Calculated properties

When Na3TeF (Pm-3m) (+1% biaxial strain in the (001) plane) is calculated with DFT-PBEsol, the m$_e$* is 0.23 m_0.